DFT results

In1 Ta5 in C2/m, Zr dopant on a Ta site (Zr_{Ta}) (site 1 of 3), site fraction 1/20 | r2SCAN | density of states within about 0.4 eV of the Fermi level 0.807 states/eV per atom
Cd1 Hg6 Te7 in Cm, Bi dopant on a Te site (Bi_{Te}) (site 2 of 7), site fraction 1/21 | optB88-vdW | computed gap between filled and empty levels 0.000 eV
Co1 Ir8 in I4/mmm | MACE-MPA-0 (machine-learned potential) (remark: without LO-TO splitting) | highest zone-center phonon frequency 189 cm-1
In1 O6 Y3 in R-3 | HSE06 | lattice constant a 9.495 Å | lattice constant c 11.06 Å